MACE-MPA-0 (machine-learned potential) gives Ga<sub>2</sub>AlB<sub>2</sub>P<sub>5</sub> [No. 8] a formation energy per atom of -0.24 eV atom⁻¹.